Computed values

| Compound | Space group | Functional | Result |
|---|---|---|---|
| Ta2Co3Rh3 | Pmmm, no. 47 | DFT-r2SCAN | m(Ta) -0.25 Bohr magnetons |
| MnFe3Nb8O24 | P1, no. 1 | r2SCAN+U | m(Mn) -4.19 Bohr magnetons |